DFT results

an O vacancy near the interface of SiO2 on Si(111), 2.5 Å into the amorphous SiO2 from interface 2, at a site bonded to 2 Si by HSE06 (remark: one site in one model; a metastable level; a lower state of another sort isn't counted; this method missed its lab check) => (+2/+1) charge transition level above the Si VBM 0.77 eV, E_CBM(Si) − ε(+2/+1) 0.36 eV, (+2/+1) charge transition level above the VBM of amorphous SiO2 4.38 eV, separation between the amorphous SiO2 conduction-band edge and the +2/+1 trap level, EC − Et 3.09 eV
nitrogen incorporated in place of oxygen in a low-density amorphous InGaZnO4 network (mass density 5.53 g/cm³), O site, original bond lengths 1.83 Å (Ga), 1.98 Å (Zn), 2.16 Å (In), 2.49 Å (Zn) by r²SCAN (remark: a learned potential made the glass; not checked against measurements, and a related check on crystals missed; a single hole may be bound too weakly; one site in one model) => effective two-electron correlation energy (U_eff) 0.94 eV